DFT results

compound	space group	case	functional	result
HgCd₃SeTe₃	P3m1, No. 156	-	r²SCAN	lattice constant a 4.568 Å; lattice constant c 14.93 Å
InHgPSe	R3m, No. 160	Ga_In defect, 14.3% Ga doping	HSE	lattice constant a 4.207 Å; lattice constant c 21.02 Å; mean distance from the doped site to its 4 nearest neighbours 2.422 Å; change in volume per atom -1.771 %
Mg₃Ba₂Si₄	P1̄, No. 2	Al_Si defect (site 2 of 4), 1 of 16 replaced	r²SCAN	lattice constant a 4.628 Å; lattice constant b 6.503 Å; lattice constant c 15.75 Å; mean distance from the doped site to its 5 nearest neighbours 2.777 Å; change in volume per atom 1.054 %
YFeB	P4/nmm	-	GGA-PBEsol	lattice constant a 3.513 Å; lattice constant c 7.558 Å
Ga₂Pt₄FeMn	P4/mmm, No. 123	Os_Fe defect, 1 of 4 replaced	r²SCAN	lattice constant a 3.967 Å; lattice constant c 7.397 Å; mean distance from the doped site to its 12 nearest neighbours 2.744 Å; change in volume per atom 0.740 %
Pt2Cu3Al2	R3m	-	r²SCAN	lattice constant a 2.764 Å; lattice constant c 43.36 Å
La₂CaO₄	Fd3̄m, No. 227	N_O defect, 1 of 32 replaced	r²SCAN	lattice constant a 10.15 Å; mean distance from the doped site to its 4 nearest neighbours 2.484 Å; change in volume per atom 0.279 %
AlGa₂In₃As₆	P2, No. 3	Pb_In defect (site 2 of 2), 1 of 6 replaced	r²SCAN	lattice constant a 5.906 Å; lattice constant b 5.982 Å; lattice constant c 9.317 Å; mean distance from the doped site to its 4 nearest neighbours 2.760 Å; change in volume per atom 1.959 %
Sn₂Ge₃SiN₈	R3m, No. 160	-	r²SCAN	lattice constant a 5.946 Å; lattice constant c 14.74 Å
TiCr₂NiO₆	R3, No. 146	Zr_Ti defect, 1 of 4 replaced	r²SCAN	lattice constant a 5.024 Å; lattice constant c 13.69 Å; mean distance from the doped site to its 6 nearest neighbours 2.094 Å; change in volume per atom 1.588 %
orthorhombic CuSrO₂	-	Se_Cu defect, 1 of 8 replaced	r²SCAN	lattice constant a 3.606 Å; lattice constant b 16.23 Å; lattice constant c 3.955 Å; mean distance from the doped site to its 4 nearest neighbours 2.053 Å; change in volume per atom 1.538 %
Ga₂Sr₂Ge	C2/m, No. 12	-	r²SCAN	lattice constant a 12.09 Å; lattice constant b 4.239 Å; lattice constant c 11.48 Å; density 4.747 g/cm³; mean distance to the nearest neighbour 2.807 Å; β of the conventional cell 112.9 °